Computed values

PBEsol run on (110)-oriented Sc2FePt surface [P4/mmm], 11.2 Å thick film finished: total magnetic moment per atom = 0.20 μB/atom
BEEF-vdW run on InGa2AlAs4 [C2/m], neutral As antisite on the Ga site (AsGa), 32-atom supercell, elemental reference states (remark: doubtful: it includes the strain energy of another functional's geometry) finished: defect formation enthalpy ΔHf = 0.56 eV
r2SCAN run on (0001)-oriented Rh7Pt2 surface [P-31m], 19.8 Å thick film finished: computed band gap Eg = 0.00 eV
OFR2 run on NbCo2Cu [Fm-3m], neutral Co-on-Nb antisite, 32-atom cell finished: density of states N(E) averaged over approximately EF ± 0.4 eV = 0.733 states/eV per atom, spin polarization near the Fermi level = -10.51 %, net spin magnetization integrated over the cell = 6.045 μB, largest single-site spin moment (m_max) = 1.979 μB